## C1 Pt3 (R-3c, no. 167)
r2SCAN+rVV10 results
density of states within about 0.4 eV of the Fermi level: 0.443 states/eV per atom

## Cr3 Sb8 W1 (P422, no. 89)
r²SCAN results
density of states within about 0.4 eV of the Fermi level: 0.510 states/eV per atom
spin polarisation near the Fermi level: 24.18 %
largest spin moment on one atom: 3.885 μB

## Na2ScMnSe4 (P2/m)
PBEsol+SOC results
density of states within about 0.4 eV of the Fermi level: 0.240 states/eV per atom
largest spin moment on one atom: 3.800 μB
largest orbital moment on one atom, in size: 0.024 μB

## BaNiGe (Pnma)
r²SCAN results
density of states within about 0.4 eV of the Fermi level: 0.531 states/eV per atom

## Ge4 Pb7 Sn1 (P3m1, no. 156)
AM05+SOC results
density of states within about 0.4 eV of the Fermi level: 0.546 states/eV per atom

## Ba1 O3 Ta1 (P4/mmm, no. 123)
r²SCAN results
density of states within about 0.4 eV of the Fermi level: 0.236 states/eV per atom

## IrSi2 (Pnnm)
LDA (VWN) results
density of states within about 0.4 eV of the Fermi level: 0.344 states/eV per atom

## Nb1 Si8 W3 (Pmmm, no. 47)
MS-PBEl results
density of states within about 0.4 eV of the Fermi level: 0.215 states/eV per atom